Computed values

[HSE06+D3] Br1 Cl1 I6 Mg4 (space group Cm): maximum phonon frequency at Γ (simulation cell) = 280.2 cm-1, E_mix (ref. Mg2BrI3 and Mg2ClI3, both Pm) = 0.009 meV/atom
[r2SCAN] Pt4Ni (space group I4/m) (remark: doubtful: a reported test of magnetic order or of stability may not show what is said of it): maximum phonon frequency at Γ (simulation cell) = 195.7 cm-1
[PET-OMat-S (machine-learned potential)] Ga1 Pt1 Y2 (space group Amm2): maximum phonon frequency at Γ (simulation cell) = 188.6 cm-1
[PET-OMat-S+D3(BJ) (machine-learned potential)] antimony(III) sulfide (Sb2S3) (space group P-1): maximum phonon frequency at Γ (simulation cell) = 336.0 cm-1
[HSE06] Ag4 Ba1 S4 Sr1 (space group C2/m): maximum phonon frequency at Γ (simulation cell) = 260.5 cm-1, E_mix (ref. SrAg2S2 and BaAg2S2, both P-3m1) = 5.766 meV/atom
[PET-OMAD-S (machine-learned potential)] Nb3 W2 (space group Fmmm): maximum phonon frequency at Γ (simulation cell) = 227.7 cm-1
[HSE06] Bi1 Fr2 H6 Rb1 (space group Fm-3m): maximum phonon frequency at Γ (simulation cell) = 1215 cm-1
[HSE06+D3] Cl8 Hf3 Zr1 (space group R3m): maximum phonon frequency at Γ (simulation cell) = 338.2 cm-1, E_mix (ref. ZrCl2 and HfCl2, both R3m) = -0.053 meV/atom